Computed values

Compound & Symmetry & System & Method & Remark & Result \\
\hline
rock-salt magnesium oxide & - & Sn on the Mg site, charge +2, atom: Mg with 6 O at 2.04 to 2.16 Å, 3.1 Å from the defect & PBEsol ΔSCF on r2SCAN geometries & such values missed their lab check, which had only other elements; the frozen core may make Mg's shifts 10 to 20% too large & EB(Mg 2p) − EB(Mg 2p, perfect crystal) 0.85 eV \\
α-quartz silica & No. 154 & C–Mg complex (C_{Si}–Mg_{Si}), charge -2, atom: Mg with 4 O at 1.89 to 1.93 Å, part of the defect & PBEsol ΔSCF on r2SCAN geometries & such values missed their lab check, which had only other elements; the frozen core may make Mg's shifts 10 to 20% too large & Mg 2p core-level binding energy shift relative to substitutional Mg on the Si site in charge state -2 0.50 eV \\
InGaZnO4 (IGZO) & No. 10 & Mg–O complex (Mg_{Zn}–O_{i}), Ga and Zn ordered in rows, charge +2, atom: Mg with 6 O at 1.92 to 2.39 Å, part of the defect & HSE06 ΔSCF on r2SCAN geometries & such values missed their lab check, which had only other elements; the frozen core may make Mg's shifts 10 to 20% too large & Mg 2p core-level binding energy shift relative to substitutional Mg on the Zn site in charge state 0 1.10 eV \\
sapphire (alumina) & - & F–Mg complex (F_{O}–Mg_{Al}), charge 0, atom: Mg with 5 O at 1.93 to 2.07 Å and 1 F at 1.98 Å, part of the defect & HSE06 ΔSCF on r2SCAN geometries & such values missed their lab check, which had only other elements; the frozen core may make Mg's shifts 10 to 20% too large & Mg 2p core-level binding energy shift relative to substitutional Mg on the Al site in charge state -1 0.85 eV \\